{"compound": "amorphous In-Zn-O with In:Zn = 2:1", "system": "metal with a share of the trapped electrons at an O vacancy (charge 0)", "method": "HSE06 ΔSCF on r²SCAN geometries", "remark": "not checked against measurements; a learned potential made the glass; some sites may ionize in a larger cell; some sites aren't minima in HSE06; some sites include a lasting rearrangement of the glass", "core-level In 3d binding-energy shift (relative to its element's mean in the defect-free film, mean over the 3 sites where it's bonded to 5 O) [eV]": -0.46}
{"compound": "amorphous HfO2 on amorphous In2O3", "system": "In atom (bonded to 5 O at 2.08 to 2.15 Å; 3.3 Å from the defect's centre; 1.4 Å into the amorphous In2O3 from the interface) at an O vacancy with 2 La in place of 2 Hf beside it (charge +2; 1.5 Å into the amorphous HfO2 from the interface) in a stack", "method": "PBEsol ΔSCF on HSE06 geometries", "remark": "atoms' shifts narrowly missed their lab check; one small model of the interface; includes a wider rearrangement of the stack", "core-level In 3d binding-energy shift (relative to the mean line inside the amorphous In2O3 without the defect) [eV]": 0.29, "initial-state part of the In 3d shift (relative to the mean line inside the amorphous In2O3 without the defect) [eV]": 0.30, "final-state (screening) part of the In 3d shift (relative to the mean line inside the amorphous In2O3 without the defect) [eV]": -0.01}
{"compound": "amorphous In2O3 (a-In2O3)", "system": "In atom (with a share of the trapped electrons; neighbours O at 2.14, 2.18, 2.19 and 2.24 Å; nearest metal In at 3.04 Å; 4.88 Å from the defect) at interstitial H (charge -1; as a hydroxyl; nearest metals In at 2.3 Å, In at 2.7 Å, In at 2.7 Å, In at 2.8 Å and In at 3.1 Å)", "method": "r²SCAN ΔSCF", "remark": "not checked against measurements; a learned potential made the glass; it may ionize in a larger cell; metals trap two of the electrons, and in HSE06 such forms are almost never as stable as charge +1; includes a lasting rearrangement of the glass; without the cell's charged background, about 0.2 eV higher per unit of positive charge", "core-level In 3d binding-energy shift (relative to its element's mean in the defect-free film) [eV]": -0.38}
{"compound": "CuAu-I ordered InGaAs2", "system": "point defect Cd_Ga, In and Ga in alternate (001) planes (the real alloy is mostly random), charge -1, atom: In with 4 As at 2.59 to 2.64 Å, 4.2 Å from the defect", "method": "r²SCAN ΔSCF", "remark": "such values missed their lab check, which had only other elements; one k-point can split like atoms by about 0.3 eV", "core-level In 3d binding-energy shift (relative to the perfect crystal) [eV]": -0.25, "initial-state part of the In 3d shift (relative to the perfect crystal) [eV]": -0.25, "final-state (screening) part of the In 3d shift (relative to the perfect crystal) [eV]": 0.00}
{"compound": "non-crystalline In–Ga–Zn oxide with [In]:[Ga]:[Zn] = 4:1:1", "system": "In atom (with a share of the trapped electrons; neighbours O at 2.07, 2.21, 2.21, 2.38 and 2.42 Å; nearest metal Ga at 2.86 Å; 1.81 Å from the defect) at an O vacancy with one H 3.7 Å away (charge -1; as H on metal; the missing O was bonded to 4 In; the metals nearest to the vacant site are Ga at 1.7 Å, In at 1.7 Å, In at 1.8 Å, In at 3.2 Å and Zn at 3.6 Å)", "method": "LAK ΔSCF on r²SCAN geometries", "remark": "not checked against measurements; a learned potential made the glass; it may ionize in a larger cell; metals trap two of the electrons, and in HSE06 such forms are almost never as stable as charge +1; without the cell's charged background, about 0.2 eV higher per unit of positive charge", "core-level In 3d binding-energy shift (relative to its element's mean in the defect-free film) [eV]": -0.14}
{"compound": "non-crystalline In–Ga–Zn oxide with [In]:[Ga]:[Zn] = 10:1:1", "system": "In atom (with a share of the trapped electrons; neighbours O at 2.11, 2.15, 2.15 and 2.17 Å; nearest metal In at 2.99 Å; 1.99 Å from the defect) at an O vacancy holding one H (charge -1; as H on metal; the missing O was bonded to 4 In; nearest metals In at 2.0 Å, In at 2.0 Å, In at 2.5 Å, In at 2.5 Å and Zn at 3.4 Å)", "method": "LAK ΔSCF on r²SCAN geometries", "remark": "not checked against measurements; a learned potential made the glass; it may ionize in a larger cell; metals trap two of the electrons, and in HSE06 such forms are almost never as stable as charge +1; without the cell's charged background, about 0.2 eV higher per unit of positive charge", "core-level In 3d binding-energy shift (relative to its element's mean in the defect-free film) [eV]": -0.66}
{"compound": "cubic indium phosphide", "space_group": "F-43m", "system": "C_P-Si_In associate, charge 0, atom: In with 1 C at 2.30 Å and 3 P at 2.59 to 2.63 Å, 2.3 Å from the defect", "method": "HSE06 ΔSCF on r²SCAN geometries", "remark": "such values missed their lab check, which had only other elements; one k-point can split like atoms by about 0.3 eV", "core-level In 3d binding-energy shift (relative to the perfect crystal) [eV]": -0.04}
{"compound": "amorphous In-Ga oxide (In:Ga = 3:1)", "system": "In atom (with a share of the trapped electrons; neighbours O at 2.09, 2.15, 2.16 and 2.27 Å; nearest metal In at 2.87 Å; 1.8 Å from the defect) at an O vacancy (charge 0; the missing O was bonded to 3 In and 1 Ga; nearest metals In at 1.8 Å, In at 2.0 Å, Ga at 2.1 Å, In at 2.7 Å and Ga at 3.7 Å)", "method": "r²SCAN ΔSCF", "remark": "not checked against measurements; a learned potential made the glass; it may ionize in a larger cell", "core-level In 3d binding-energy shift (relative to its element's mean in the defect-free film) [eV]": -0.51}